Computed values

PbCs₂I₄ (C2/m) by DFT-HSE06 => ⟨d_NN⟩ (Cs site, 12-fold coordination) 4.287 Å